DFT results

[DFT-r2SCAN] rhombohedral HfTa3Fe8 in R3m, no. 160: states at the Fermi level per eV per atom of its element (Hf 5d) = 0.56, states at the Fermi level per eV per atom of its element (Ta 5d) = 1.50, states at the Fermi level per eV per atom of its element (Fe 3d) = 0.56
[DFT-r2SCAN] CaZnGa in P63/mmc: states at the Fermi level per eV per atom of its element (Ca 3d) = 0.43, states at the Fermi level per eV per atom of its element (Zn 3d) = 0.010, states at the Fermi level per eV per atom of its element (Ga 4s) = 0.019, states at the Fermi level per eV per atom of its element (Ga 4p) = 0.52
[DFT-r2SCAN] tetragonal Rh5Zn2Sn in I4/mmm, no. 139: states at the Fermi level per eV per atom of its element (Rh 4d) = 0.61, states at the Fermi level per eV per atom of its element (Zn 3d) = 0.018, states at the Fermi level per eV per atom of its element (Sn 5s) = 0.14, states at the Fermi level per eV per atom of its element (Sn 5p) = 0.16
[DFT-r2SCAN] tetragonal La2Rh5GaB2 in P4/mbm, no. 127: states at the Fermi level per eV per atom of its element (La 5d) = 0.18, states at the Fermi level per eV per atom of its element (La 4f) = 0.025, states at the Fermi level per eV per atom of its element (Rh 4d) = 0.39, states at the Fermi level per eV per atom of its element (Ga 4s) = 0.043, states at the Fermi level per eV per atom of its element (Ga 4p) = 0.36, states at the Fermi level per eV per atom of its element (B 2p) = 0.18
[DFT-r2SCAN] tetragonal Ca3MgAu4 in P4/mmm, no. 123: states at the Fermi level per eV per atom of its element (Ca 3d) = 0.61, states at the Fermi level per eV per atom of its element (Au 5d) = 0.046
[DFT-r2SCAN] trigonal Rb3Li2GaF9 in P-3m1, no. 164: states at the Fermi level per eV per atom of its element (Ga 4s) = 0.00, states at the Fermi level per eV per atom of its element (Ga 4p) = 0.00, states at the Fermi level per eV per atom of its element (F 2p) = 0.38
[DFT-r2SCAN] orthorhombic TaCrSi2 in Pbam, no. 55: states at the Fermi level per eV per atom of its element (Ta 5d) = 0.72, states at the Fermi level per eV per atom of its element (Cr 3d) = 1.10, states at the Fermi level per eV per atom of its element (Si 3p) = 0.11
[DFT-r2SCAN] Mg2PdSn in P63/mmc: states at the Fermi level per eV per atom of its element (Pd 4d) = 0.10, states at the Fermi level per eV per atom of its element (Sn 5s) = 0.025, states at the Fermi level per eV per atom of its element (Sn 5p) = 0.39
[DFT-r2SCAN] orthorhombic Y3GaSi3 in Imm2, no. 44: states at the Fermi level per eV per atom of its element (Y 4d) = 0.57, states at the Fermi level per eV per atom of its element (Ga 4s) = 0.021, states at the Fermi level per eV per atom of its element (Ga 4p) = 0.19, states at the Fermi level per eV per atom of its element (Si 3p) = 0.13
[DFT-r2SCAN] tetragonal CaZr4Ru5 in P4/mmm, no. 123: states at the Fermi level per eV per atom of its element (Ca 3d) = 0.27, states at the Fermi level per eV per atom of its element (Zr 4d) = 0.19, states at the Fermi level per eV per atom of its element (Ru 4d) = 0.27
[r2SCAN+U] tetragonal Sr2Cr2O5N in P4/mmm, no. 123: states at the Fermi level per eV per atom of its element (Sr 4d) = 0.046, states at the Fermi level per eV per atom of its element (Cr 3d) = 0.69, states at the Fermi level per eV per atom of its element (O 2p) = 0.27, states at the Fermi level per eV per atom of its element (N 2p) = 0.040
[DFT-r2SCAN] orthorhombic Ca3Mg4Ga4 in Immm, no. 71: states at the Fermi level per eV per atom of its element (Ca 3d) = 0.54, states at the Fermi level per eV per atom of its element (Ga 4s) = 0.019, states at the Fermi level per eV per atom of its element (Ga 4p) = 0.97
[r2SCAN+rVV10] orthorhombic Sn2GeSe3 in Immm, no. 71: states at the Fermi level per eV per atom of its element (Sn 5s) = 0.004, states at the Fermi level per eV per atom of its element (Sn 5p) = 0.015, states at the Fermi level per eV per atom of its element (Ge 4s) = 0.003, states at the Fermi level per eV per atom of its element (Ge 4p) = 0.026, states at the Fermi level per eV per atom of its element (Se 4p) = 0.006
[DFT-r2SCAN] Cr2CoNi3 in P2/c: states at the Fermi level per eV per atom of its element (Cr 3d) = 0.92, states at the Fermi level per eV per atom of its element (Co 3d) = 1.04, states at the Fermi level per eV per atom of its element (Ni 3d) = 0.83
[DFT-r2SCAN] tetragonal Fe2NiCu in P4mm, no. 99: states at the Fermi level per eV per atom of its element (Fe 3d) = 0.58, states at the Fermi level per eV per atom of its element (Ni 3d) = 0.72, states at the Fermi level per eV per atom of its element (Cu 3d) = 0.19
[r2SCAN+rVV10] rhombohedral Y8CN3 in R-3m, no. 166: states at the Fermi level per eV per atom of its element (Y 4d) = 0.69, states at the Fermi level per eV per atom of its element (C 2p) = 0.095, states at the Fermi level per eV per atom of its element (N 2p) = 0.040
[DFT-r2SCAN] LuAuSi in P-6m2: states at the Fermi level per eV per atom of its element (Lu 5d) = 0.19, states at the Fermi level per eV per atom of its element (Lu 4f) = 0.001, states at the Fermi level per eV per atom of its element (Au 5d) = 0.044, states at the Fermi level per eV per atom of its element (Si 3p) = 0.14
[r2SCAN+rVV10] monoclinic BaSrPt in C2/m, no. 12: states at the Fermi level per eV per atom of its element (Ba 5d) = 0.43, states at the Fermi level per eV per atom of its element (Sr 4d) = 0.28, states at the Fermi level per eV per atom of its element (Pt 5d) = 0.036
[DFT-r2SCAN] orthorhombic Mg8ZnIn2 in Immm, no. 71: states at the Fermi level per eV per atom of its element (Zn 3d) = 0.004, states at the Fermi level per eV per atom of its element (In 5s) = 0.054, states at the Fermi level per eV per atom of its element (In 5p) = 0.51
[DFT-r2SCAN] monoclinic Hf2FeGe2 in C2/m, no. 12: states at the Fermi level per eV per atom of its element (Hf 5d) = 0.50, states at the Fermi level per eV per atom of its element (Fe 3d) = 0.69, states at the Fermi level per eV per atom of its element (Ge 4s) = 0.008, states at the Fermi level per eV per atom of its element (Ge 4p) = 0.094
[r2SCAN+rVV10] monoclinic Ni3PdTe8 in C2/m, no. 12: states at the Fermi level per eV per atom of its element (Ni 3d) = 0.43, states at the Fermi level per eV per atom of its element (Pd 4d) = 0.20, states at the Fermi level per eV per atom of its element (Te 5s) = 0.013, states at the Fermi level per eV per atom of its element (Te 5p) = 0.53
[DFT-r2SCAN] trigonal TiTa3Cr8 in P3m1, no. 156: states at the Fermi level per eV per atom of its element (Ti 3d) = 0.42, states at the Fermi level per eV per atom of its element (Ta 5d) = 0.34, states at the Fermi level per eV per atom of its element (Cr 3d) = 0.72
[DFT-r2SCAN] hexagonal Mg6In2Ga in P-62m, no. 189: states at the Fermi level per eV per atom of its element (In 5s) = 0.067, states at the Fermi level per eV per atom of its element (In 5p) = 0.49, states at the Fermi level per eV per atom of its element (Ga 4s) = 0.077, states at the Fermi level per eV per atom of its element (Ga 4p) = 0.38
[DFT-r2SCAN] hexagonal ordered Ba0.5Ca0.5Pt4B in P6/mmm, no. 191: states at the Fermi level per eV per atom of its element (Ba 5d) = 0.11, states at the Fermi level per eV per atom of its element (Ca 3d) = 0.060, states at the Fermi level per eV per atom of its element (Pt 5d) = 0.50, states at the Fermi level per eV per atom of its element (B 2p) = 0.16